Computed values

HSE06//r²SCAN+rVV10 predicts that the removal of one surface atom as Ge(g) on Ge(110), with one H on each top Ge atom, after adsorbing 17.7 O per nm² (1.36 nm² cell) (remark: not checked against measurements; a rebuilt layer, which a real surface needn't reach; an upper bound) has an E_rem, lowest value among the sites found, any ligands sourced from the surface of 8.31 eV.
r²SCAN+rVV10 gives the removal of one surface atom as AlF3(g) on F-substituted AlN(0001) (3.0 N per nm² → 3 F each, F/Al_top = 3/4) (1.00 nm² surface cell) (remark: not checked against measurements; a rebuilt layer, which a real surface needn't reach; an upper bound; the polar slab has an unscreened field) an E_rem, lowest value among the sites found, any ligands sourced from the surface of 3.20 eV.
RPBE//r²SCAN+rVV10 gives the removal of one surface atom as CS2(g) on initially clean, unterminated 4H-SiC(11-20) after adsorbing 3.7 nm⁻² of S (1.07 nm² surface cell) (remark: not checked against measurements; an upper bound) an E_rem, lowest value among the sites found, any ligands sourced from the surface of 4.09 eV.
RPBE//r²SCAN+rVV10 gives the removal of one surface atom as RhI3(g) on rhodium (111) surface, bare before adsorption, with 5.4 × 10¹⁴ I atoms/cm² adsorbed (0.75 nm² surface cell) (remark: not checked against measurements; an upper bound; r2SCAN+rVV10's magnetism here may be an artefact) an E_rem, lowest value among the sites found, any ligands sourced from the surface of 5.93 eV.
RPBE//r²SCAN+rVV10 gives the removal of one surface atom as WO2Cl2(g) on initially unmodified, bare monoclinic WO3(001) in which 1.8 O per square nanometre have each given way to 2 Cl (1.08 nm² surface cell) (remark: not checked against measurements; an upper bound) an E_rem, lowest value among the sites found, any ligands sourced from the surface of 0.40 eV.
rev-vdW-DF2//r²SCAN+rVV10 gives the removal of one surface atom as AgH(g) on silver (111) surface, bare before adsorption, with 13.9 × 10¹⁴ H atoms/cm² adsorbed (0.86 nm² surface cell) (remark: not checked against measurements; an upper bound) an E_rem, lowest value among the sites found, any ligands sourced from the surface of 2.74 eV.
r²SCAN+rVV10 predicts that the removal of one surface atom as NH3(g) on H-covered ZrN(100) at a coverage of 14.3 H atoms/nm², starting from the clean surface (0.84 nm² surface cell) (remark: not checked against measurements; a rebuilt layer, which a real surface needn't reach; an upper bound) has an E_rem, lowest value among the sites found, any ligands sourced from the surface of 1.68 eV.
rev-vdW-DF2//r²SCAN+rVV10 predicts that the removal of one surface atom as SiH4(g) on Si0.5Ge0.5(100)-p(2×2) buckled dimers + 6.5 H/nm² (adsorbed on the bare surface) (1.23 nm² surface cell) (remark: not checked against measurements; an upper bound; one random arrangement of the alloy) has an E_rem, lowest value among the sites found, any ligands sourced from the surface of 3.24 eV.
RPBE//r²SCAN+rVV10 gives the removal of one surface atom as RuI2(g) on ruthenium (0001) surface, bare before adsorption, with 11.9 × 10¹⁴ I atoms/cm² adsorbed (0.76 nm² surface cell) (remark: not checked against measurements; a rebuilt layer, which a real surface needn't reach; an upper bound) an E_rem, lowest value among the sites found, any ligands sourced from the surface of 1.79 eV.
RPBE//r²SCAN+rVV10 gives the removal of one surface atom as GaBr3(g) on HBr-adsorbed GaAs(110) (surface density 8.9 HBr nm⁻², no preadsorbed species) (1.35 nm² surface cell) (remark: not checked against measurements; a rebuilt layer, which a real surface needn't reach; an upper bound) an E_rem, lowest value among the sites found, any ligands sourced from the surface of -0.14 eV.
RPBE//r²SCAN+rVV10 predicts that the removal of one surface atom as Pd(g) on palladium (111) surface, bare before adsorption, with 1.3 × 10¹⁴ Br atoms/cm² adsorbed (0.79 nm² surface cell) (remark: not checked against measurements; an upper bound; its electronic state is in doubt; r2SCAN+rVV10's magnetism here may be an artefact) has an E_rem, lowest value among the sites found, any ligands sourced from the surface of 3.81 eV.
r²SCAN+rVV10 predicts that the removal of one surface atom as ZrBr4(g) on bare ZrO2(001) (monoclinic, rearranged, 5.6 HBr adsorbed per nm²) (1.07 nm² surface cell) (remark: not checked against measurements; a rebuilt layer, which a real surface needn't reach; an upper bound) has an E_rem, lowest value among the sites found, any ligands sourced from the surface of 4.19 eV.